DFT results

Compound  Symmetry  System  Method  Remark  Equilibrium log₁₀[c$_{pair}$/(c$_{1}$ c$_{2}$)] in dilute solution at 100 °C (c$_{1}$ and c$_{2}$ for unpaired atoms, all concentrations per host atom)  Equilibrium log₁₀[c$_{pair}$/(c$_{1}$ c$_{2}$)] in dilute solution at 400 °C (c$_{1}$ and c$_{2}$ for unpaired atoms, all concentrations per host atom)
copper  Fm$\bar{3}$m, No. 225  complex of two fluorine atoms replacing two copper atoms, 108-atom host supercell  RPBE on rescaled r2SCAN geometries  not checked against measurements; the two sharing one site, which wasn't tried, may be lower; only an order of magnitude, with no vibrational entropy  5.0  2.2
aluminum  Fm$\bar{3}$m, No. 225  W_Al-O_i pair, 108-atom host supercell  PBEsol on rescaled r2SCAN geometries  not checked against measurements; takes r2SCAN's k-mesh correction, which is too large for this functional; may not be converged with the k-mesh; only an order of magnitude, with no vibrational entropy  2.4  1.9